crystal & symmetry & case & functional & result \\
\hline
Ir-Pd-Cu-Ga compound IrPdCuGa & F$\bar{4}$3m & -1% biaxial strain in the (001) plane & rev-vdW-DF2 & volume 13.7 Å³/atom \\
nickel platinum boride (Ni$_2$PtB$_3$) & C2/m & - & PBEsol+DMFT & calculated band gap 0.00 eV \\
SrPbTi$_2$SnO$_8$ & Cm & on the lattice of SrCaTi2SnO8 & SCAN0 & calculated smallest direct gap 4.327 eV \\
barium strontium platinum silicide (BaSrPtSi) & R3m & - & DFT (r2SCAN) & resistivity from phonons at 300 K (in the basal plane) 52.30 μΩ cm; resistivity from phonons at 300 K (along c) 618.7 μΩ cm; electron-phonon coupling constant λ 0.324; electrons' mean free path at 300 K 4.823 nm \\